First-principles data

## W2CoB2 in Immm
PBEsol+DMFT at 600 K with a fixed double counting results
percentage of magnetic-ion-derived states at the poorer edge of the DMFT gap E_g, reported as 0 if E_g is zero or set by a wide band: 0.00 %

## Fe2Ni5Al in I4/mmm
DFT (r2SCAN) results
maximum magnetic moment on an individual atom: 2.96 μB
magnetization: 1.05 T
spin polarization ratio at the Fermi energy (absolute value): 38 %
energy advantage of parallel spin alignment over the best alternative arrangement: 11 meV per magnetic atom

## cubic MgMo2O4(100) surface in #227
r2SCAN+U results
ionisation energy: 4.00 eV

## rhombohedral ZnSn(BO3)2(10-17) surface in #148
DFT (r2SCAN) results
surface energy σ: 0.96 J/m2

## Sr5Bi2Te2S6 in P-3m1
r2SCAN+rVV10 results
density: 5.00 g cm⁻³
energy above the convex hull of competing phases: 9 meV per atom
energy of cohesion: 4.32 eV/atom

## Y2Pt2O7 in Fd-3m
DFT (r2SCAN) results
net magnetic moment μ: 0.00 μB/atom

## tetragonal CuMg2InS4 in #121
hybrid DFT (HSE06) results
theoretical bandgap energy: 2.41 eV

## monoclinic Ca3Al2N4 in #15
an optimally tuned hybrid results
theoretical bandgap energy: 4.13 eV

## cubic Y3ScO6 in #206
diffusion Monte Carlo on cohesion (with LDA's fixed nodes, against r2SCAN) results
ΔE_coh (DMC − DFT): 0.01 eV/atom

## tetragonal BaBe2P2 in #139
DFT (r2SCAN) results
V/N: 18.1 Å³ per atom

## Li11Mn12(BO3)12 in P1
r2SCAN+U results
B_0: 90 GPa

## BaHf(BO3)2 in R-3c
hybrid DFT (HSE06) results
HSE06 bulk modulus: 97 GPa
HSE06 shear modulus G: 38 GPa
Young's modulus calculated with HSE06: 101 GPa

## Ba3Te4O11 in P-1
r2SCAN+rVV10 results
net magnetic moment μ: 0.00 μB/atom

## cubic Sr3B2N4 in #221
DFT (r2SCAN) results
V/N: 16.5 Å³ per atom

## trigonal Fe2Co3Ga in #164
DFT (r2SCAN) results
net magnetic moment μ: 1.67 μB/atom

## La5Ag3 in I4/mcm
DFT (r2SCAN) results
V/N: 30.9 Å³ per atom

## triclinic AgVCl5 in #2
DFT (r2SCAN) results
V/N: 24.0 Å³ per atom

## cubic TiV2O4 in #227
the RPA on the spins' coupling (on r2SCAN+U's orbitals) results
FM stabilisation energy in the random-phase approximation (RPA): -196 meV per magnetic atom

## orthorhombic V3SiN in #63
DFT (r2SCAN) results
V/N: 11.2 Å³ per atom

## monoclinic Cu2GeTeS2 in #9
DFT (r2SCAN) results
shear elastic modulus: 33 GPa
elastic modulus: 85 GPa

## monoclinic NaBaPS4 in #11
r2SCAN+rVV10 results
enthalpy of formation: -1.31 eV/atom

## tetragonal SnGe2O6 in #136
DFT (r2SCAN) results
theoretical bandgap energy: 2.05 eV

## InOF in Fddd
hybrid DFT (HSE06) results
theoretical bandgap energy: 3.11 eV

## tetragonal RbCu4S3(101) surface in #123
DFT (r2SCAN) results
vacuum work function: 3.79 eV

## tetragonal manganese distannide (MnSn2) in #140
DFT (r2SCAN) results
maximum magnetic moment on an individual atom: 3.58 μB
magnetization: 0.00 T
spin polarization ratio at the Fermi energy (absolute value): 0.00 %
energy advantage of parallel spin alignment over the best alternative arrangement: -78 meV per magnetic atom
measured: ordered moment 2.36 μB (CuAl2 (C16) type, for Mn, 77 K, neutron diffraction)

## LiPtAl2 in Fm-3m, (331) surface
DFT (r2SCAN) results
vacuum work function: 3.72 eV

## Hf5TaC6 in C2/m
DFT (r2SCAN) results
net magnetic moment μ: 0.00 μB/atom

## elpasolite Cs2KInF6 in Fm-3m
DFT (r2SCAN) results
net magnetic moment μ: 0.00 μB/atom

## monoclinic AgZnInTe3(001) surface in #8
r2SCAN+rVV10 results
surface energy σ: 0.47 J/m2

## monoclinic sulphur hexafluoride
r2SCAN+rVV10 results
enthalpy of formation: -1.95 eV/atom

## monoclinic PbZrO4 in #13
r2SCANh results
net magnetic moment μ: 0.00 μB/atom

## CuAl3As2Se2 in P-4m2
DFT (r2SCAN) results
net magnetic moment μ: 0.00 μB/atom